Simulation summary

1. Na2HgTe2 (P21/m): HSE06 hybrid DFT calculated band gap 0.0 eV
2. Hf2ZrSnSe8 (P3m1), +1.2% shear strain between [11-20] and [0001]: M08-SO calculated minimum vertical band gap 3.665 eV
3. tetragonal FeAu (P4/nmm): GGA-PBEsol net magnetization 1.3 μB per atom
4. tetragonal BaMg2P2 (I4/mmm): PET-OMat-S (machine-learned potential) average κ_L at room temperature 3.522 W/m-K, lattice thermal conductivity κ_⊥ (normal to c) at room temperature 4.499 W/m-K, c-axis κ_lat at room temperature 1.567 W/m-K, orientation-averaged phonon thermal conductivity at room temperature for isotopically pure material 3.614 W/m-K